{"formula": "LiZnPO4", "sg": "I-4", "xc": "DFT-LDA", "remark": "doubtful: it includes the strain energy of another functional's geometry", "energy of formation [eV/atom]": -2.37}